First-principles data

| Crystal | System | Theory | Remark | Segregation energy from its most stable site in bulk W (negative if bound) (most stable site) [eV] |
|---|---|---|---|---|
| Sn at the Σ5 (310)[001] symmetric tilt grain boundary in bcc W | 1.26 at/nm² of solute | RPBE | the same calculation in r2SCAN missed its lab check | -1.02 |